Computed values

At the DFT (PBEsol) level, interstitial F at the coincidence interface of Al3Sc(111) with Si-terminated 3C-SiC(111) (one solute atom per 1.16 nm², matched at 4:13 surface cells, rotated by 13.9°, SiC strained by 4.1% and 4.1%) (remark: the same calculation in r2SCAN missed its lab check; an idealized interface, with no sites tried inside the SiC; the conductor would break within itself first; includes a transfer of charge that parted faces wouldn't have) shows a Δ(2γ_int) per solute atom in the Rice-Wang model, solute on the SiC fracture surface (negative = embrittling) of -2.75 eV.

At the ωB97X-D3(BJ) level, the gas-phase abstraction Mo((CH3)3CN)2Cl2 + H → Mo((CH3)3CN)2Cl + HCl shows a length of the reacting Mo–Cl bond in the first reactant of 2.29 Å, a Mayer bond index for the Mo-Cl bond that reacts in the first reactant of 0.93 and an atomic charge of Mo in the first reactant from Hirshfeld population analysis of 0.70 e.

At the HSE06-D3(BJ)//r²SCAN+rVV10 level, the etch step I(g) → I (on the site's own Ge), with none of the surface's bonds parted (the first reaction of I• near the Ge-Ge back bond of (*Ge)3GeI) on Ge(111), with one H on each top Ge atom (1.25 nm² cell) (remark: this method missed its lab check on barriers; a barrierless path may exist; a lower path may exist; another bond may react more easily; its electronic state is in doubt; semilocal DFT tends to lower or remove radicals' barriers; the saddle may be that of another motion) shows an activation energy from the adsorbed state of 0.54 eV.

According to r²SCAN+rVV10, the point defect Cd_Ge in cristobalite-like GeSe2 (space group I-42d) has a Q_Bader(Cd), q = 0 of 0.79 e and a Q_Bader(Cd), q = -2 of 0.75 e.